- gas-phase reaction Sr(Me-amd)2 + H2O → Sr(OH)(Me-amd) + HMe-amd, Me-amd: N,N'-dimethylacetamidinato: transition-state theory on ωB97M-V//PBE0-D3(BJ) (remark: not checked against measurements; the saddle lies below the separated products; the reactants first form a complex; the barrier from the reactants' complex may be much higher; at the collision or kT/h limit) decadic logarithm of the rate per molecule (s⁻¹) at T = 400 °C with 100 Pa of the co-reactant 6.9
- amorphous In-Ga oxide (In:Ga = 1:2), Ga atom (bonded to 4 O; 2.91 Å from the defect) at an O vacancy holding two H (charge +2; as one H on metal and a hydroxyl; the missing O was bonded to 2 In and 1 Ga; nearest metals Ga at 1.9 Å, In at 2.3 Å, In at 2.4 Å, In at 3.4 Å and Ga at 3.5 Å): LAK on r2SCAN geometries (remark: such values missed their lab check; a learned potential made the glass; includes a lasting rearrangement of the glass) NQCC C_Q for Ga-71 7.9 MHz
- HfSiO4 in I41/amd, Fe on Hf's site, charge -1, spin 5/2, about D2d symmetry, nucleus: O with 1 Si at 1.62 Å, 1 Fe at 2.07 Å and 1 Hf at 2.23 Å, 2.07 Å from the atom with the most spin, mean of 4 alike: DD-PBE0 on HSE06 geometries (remark: the sign means little, as η is near 1) ¹⁷O C$_Q$ 3.26 MHz
- low quartz (SiO$_2$), Tc replacing Si, N↑ − N↓ equivalent to 4 μB at q = -1 and 3 μB at q = -2: HSE06 + one-dimensional multiphonon theory (remark: the repulsion is overstated; depends on where the coupling is taken; such values missed their lab check badly, and real capture can be far faster) σ$_n$(T = 300 K) for direct multiphonon capture of an electron at a defect of charge -1 1.4e-19 cm², σ$_n$(T = 150 K) for direct multiphonon capture of an electron at a defect of charge -1 5.2e-21 cm², σ$_n$(T = 450 K) for direct multiphonon capture of an electron at a defect of charge -1 6.2e-19 cm², direct multiphonon rate coefficient for electron capture at T = 300 K into the defect with initial charge q = -1 2.3e-12 cm³/s, E$_a$ of the electron capture cross section around 300 K, defect initially in charge state -1 0.11 eV